Ta2Nb5WC2N6 (space group No. 107) was studied in PET-OMAD-S (machine-learned potential), where its V/N equals 10.6 Å^3/atom.